Computed values

LC-ωPBE gives CaMgS2 [P4/mmm] (+1.2% biaxial strain in the (001) plane) a computed minimum direct band gap of 8.201 eV.
DD-r2SCANH gives trigonal W2InLuO8 [P-3m1] (remark: doubtful: the result may owe much to the strain of another method's geometry) a computed minimum direct band gap of 6.574 eV.
HSE gives tetragonal Zn4BeS5 [I-4m2] (-1.2% biaxial strain in the (001) plane) a computed minimum direct band gap of 3.683 eV, a strain energy per atom of 1.807 meV per atom and a mean biaxial stress (tension positive) of -1.304 GPa.
HSE predicts that Cd2SrS3 [Immm] has a computed minimum direct band gap of 2.239 eV.
HSE predicts that tetragonal ordered AlP0.5As0.5 [P-4m2] has a computed minimum direct band gap of 2.150 eV.
HSE gives tetragonal TaKF6 [P42/mcm] a computed minimum direct band gap of 8.562 eV.
DFT-LDA gives trigonal Y2S3 [P-3m1] a computed minimum direct band gap of 1.808 eV. As measured, Y2S3 (monoclinic, P21/m) has a band gap of 2.58 eV.
HSE predicts that rhombohedral LiNaCsSb [R3m] has a computed minimum direct band gap of 0.754 eV.